First-principles data

When V4LiCuC2 (P-6m2) is calculated with DFT (r2SCAN), the intrinsic resistivity at 300 K is 73 μΩ cm.
We ran hybrid DFT (HSE06) on K6Zn3O (C2/m) (on the lattice of K6Hg3O) and found that its density of electronic states g(E) within roughly 0.2 eV on either side of the Fermi level is 0.364 states/eV per atom.